rock-salt KCl in Fm-3m by the Bethe-Salpeter equation for an X-ray absorption spectrum (on r2SCAN's bands) → Cl K-edge XANES first-peak cross section (BSE) 0.33 Mb
WCl4 in C2/m by the Bethe-Salpeter equation for an X-ray absorption spectrum (on r2SCAN's bands) (remark: at one of Cl's 3 sites) → Cl K-edge XANES first-peak cross section (BSE) 0.11 Mb
SbI3Br2Cl6 in P-1 by the Bethe-Salpeter equation for an X-ray absorption spectrum (on r2SCAN's bands) (remark: at one of Cl's 3 sites) → Cl K-edge XANES first-peak cross section (BSE) 0.20 Mb
SbCl5 in P6_3/mmc by the Bethe-Salpeter equation for an X-ray absorption spectrum (on r2SCAN's bands) (remark: at one of Cl's 2 sites) → Cl K-edge XANES first-peak cross section (BSE) 0.23 Mb
Sr6N3Cl2F in P-3m1 by the Bethe-Salpeter equation for an X-ray absorption spectrum (on r2SCAN's bands) → Cl K-edge XANES first-peak cross section (BSE) 0.24 Mb
Ba3PbCl4F4 in P4mm by the Bethe-Salpeter equation for an X-ray absorption spectrum (on r2SCAN's bands) (remark: at one of Cl's 3 sites) → Cl K-edge XANES first-peak cross section (BSE) 0.15 Mb